Within DFT-PBEsol, zinc blende germanium carbide [F-43m] (-1% isotropic strain within the (001) plane) is found to have a density of 5.993 g/cm³, an average nearest-neighbor distance of 1.968 Å, a shortest center-to-vertex distance in the Ge coordination polyhedron of 1.968 Å, a longest Ge–X distance (X = first-shell neighbor) of 1.968 Å and a perpendicular strain ε_⊥ along the (001) normal of 0.695 %.
Within DFT-HSE06, B2NP [Imm2] is found to have a theoretical electronic band gap of 0.43 eV.
Within HSE06@PBE, Cl6KTeTl [I-4m2] is found to have a theoretical electronic band gap of 3.01 eV.
Within PBEsol+U, KRbCr2O3 [R-3m] (at 3 GPa) is found to have a density of electronic states g(E) within roughly 0.2 eV on either side of the Fermi level of 0.420 states/eV per atom, a spin polarization near E_F of 68.37 % and a largest local spin magnetic moment μ_spin of 3.368 Bohr magnetons.
Within DFT-PBEsol, a two-dimensional crystal of GeSSe (remark: without LO-TO splitting) is found to have a highest optical phonon frequency at Γ of 365 cm^-1.
Within PET-OMAD-S (machine-learned potential), ordered Sn0.5Si0.5O2 [P2_1/c] (+1% uniaxial deformation along [100]) is found to have a volume per atom of 9.9 Å³ per atom.
ScBN2 [P-6m2] was studied in DFT-PBEsol, where its theoretical electronic band gap equals 0.00 eV.
Within DFT-PBEsol, MnB2 [P6/mmm] (+0.75% biaxial strain in the (0001) plane) is found to have a unit-cell parameter a of 3.012 Å, a cell length c of 2.876 Å, a density of 5.627 g/cm³, an average nearest-neighbor distance of 1.911 Å, a shortest center-to-vertex distance in the Mn coordination polyhedron of 2.256 Å and a longest Mn–X distance (X = first-shell neighbor) of 2.256 Å. Experiment gives unstrained MnB2 (AlB2 type, P6/mmm) a = 3.007, c = 3.037 Å. Experiment gives unstrained MnB2 (P6/mmm) a density of 5.3 g/cm³.
Na2TiMoO6 [P4/mmm] was studied in PET-MAD-S 1.6 (machine-learned potential) (remark: without LO-TO splitting), where its highest optical phonon frequency at Γ equals 848 cm^-1.
ordered In0.5Ga0.5S0.25Se0.75 [P3m1] (-2% isotropic strain within the (0001) plane) was studied in SCAN, where its theoretical direct gap E_g,dir equals 1.366 eV.
LaMg2Ni9 [R-3m] (-1% isotropic strain within the (0001) plane) was studied in DFT-PBEsol, where its unit-cell parameter a equals 4.785 Å, its cell length c equals 23.59 Å, its density equals 7.621 g/cm³, its average nearest-neighbor distance equals 2.479 Å, its shortest center-to-vertex distance in the Ni coordination polyhedron equals 2.366 Å and its longest Ni–X distance (X = first-shell neighbor) equals 2.449 Å. When unstrained LaMg2Ni9 (PuNi3 type, R-3m) is measured, a = 4.938, c = 23.836 Å. When unstrained LaMg2Ni9 (R-3m) is measured, the density is 7.11 g/cm³.
Si3C2Sn [P3m1] (-2.4% biaxial strain in the (0001) plane) was studied in PET-OMat-S (machine-learned potential), where its volume per atom equals 15.4 Å³ per atom.
Within GFN1-xTB (tight binding), ordered Ge0.3Si0.7 [Cm] is found to have a volume per atom of 22.6 Å³ per atom.
Within MACE-MPA-0 (machine-learned potential), N2SiZr [P4/mmm] is found to have an E_form of -0.52 eV/atom.
A15 Nb3Pt was studied in DFT-r2SCAN, where its unit-cell parameter a equals 5.168 Å, its density equals 11.40 g/cm³, its average nearest-neighbor distance equals 2.660 Å, its shortest center-to-vertex distance in the Pt coordination polyhedron equals 2.889 Å and its longest Pt–X distance (X = first-shell neighbor) equals 2.889 Å. As measured, Nb3Pt (Pm-3n) has a = 5.159 Å (W3O type (cP8), polycrystal, X-ray diffraction) and a density of 11.5 g/cm³.
HfO8SiZr2 [C2/m] (-3% uniaxial deformation along [100]) was studied in DFT-PBEsol, where its unit-cell parameter a equals 8.958 Å, its unit-cell parameter b equals 6.243 Å, its cell length c equals 4.806 Å, its density equals 6.389 g/cm³, its average nearest-neighbor distance equals 1.909 Å and its shortest center-to-vertex distance in the O coordination polyhedron equals 1.817 Å.